Calculated properties

With r²SCAN, we obtain for Nb$_2$CuSi$_2$ in Immm a modulus of rigidity of 111 GPa and a Young modulus of 281 GPa. Calculations on Ti$_5$Re$_2$B$_6$ in Cmmm with r²SCAN yield a modulus of rigidity of 187 GPa and a Young modulus of 453 GPa. With r²SCAN, we obtain for TiV$_8$Zn$_3$Ga$_2$C$_4$ in P$\bar{6}$m2 a modulus of rigidity of 111 GPa and a Young modulus of 272 GPa. Calculations on rutile GeO2 in P42/mnm with r²SCAN yield a modulus of rigidity of 149 GPa and a Young modulus of 373 GPa. As measured, GeO2 (P42/mnm) has a shear modulus of 150.8 GPa (rutile structure, 298 K, isotropic average) and a Young's modulus of 378 GPa (tetragonal).